At the DFT-LDA level, Br6 Ge1 K2 Pb1 in No. 146 (under an applied pressure of 1.5 GPa) shows a min. optical phonon freq. at Γ (imag. as negative) of 37.44 cm⁻¹.